We ran r2SCAN on Ca4PtZn3 (Pmm2) and found that its EPC constant λ is 0.40, its relative contribution of the three lowest phonon branches to λ is 25 %, its T_c is 0.19 K, its superconducting Tc from anisotropic theory is 0.24 K, its critical temperature T_c estimated with McMillan's equation is 0.23 K and its Allen-Dynes superconducting critical temperature is 0.23 K.